Simulation summary

r2SCAN+U gives cubic NiSr₃O₄ (I4̄3m, no. 217) (remark: the magnetic order is undecided) a magnetization M of 0.2 Bohr magnetons per atom.
r²SCAN predicts that SrMnN2 (P-1) has a magnetization M of 0.0 Bohr magnetons per atom.
r2SCAN-L gives rhombohedral Pd₃K₂Ge (R3̄m, no. 166) a magnetization M of 0.0 Bohr magnetons per atom.
r2SCANh gives zinc-blende AlP (F-43m) a magnetization M of 0.0 Bohr magnetons per atom.
r²SCAN predicts that Sc4InN5 (P3m1) has a magnetization M of 0.0 Bohr magnetons per atom.
r2SCAN+U gives monoclinic MoNi₂O₅ (Cc, no. 9) a magnetization M of 0.0 Bohr magnetons per atom.
r²SCAN gives cubic Pt₂Co₆C (Fm3̄m, no. 225) a magnetization M of 1.1 Bohr magnetons per atom.
r²SCAN gives Cu2MoO6 (Fddd) a magnetization M of 0.0 Bohr magnetons per atom.
r²SCAN predicts that orthorhombic NiScSi₂ (Cmcm, no. 63) has a magnetization M of 0.0 Bohr magnetons per atom.
r²SCAN predicts that orthorhombic GaPdCo (Pnma, no. 62) has a magnetization M of 0.0 Bohr magnetons per atom.
r²SCAN gives Sr3Ca2O5 (P4/nmm) a magnetization M of 0.0 Bohr magnetons per atom.
r2SCAN+rVV10 gives orthorhombic InCdIr (Pmmm, no. 47) a magnetization M of 0.0 Bohr magnetons per atom.